Computed values

With r2SCAN and HSE06, we obtain for Ca3Cu2O4Cl2 (I4/mmm, no. 139) a static dielectric constant of 12.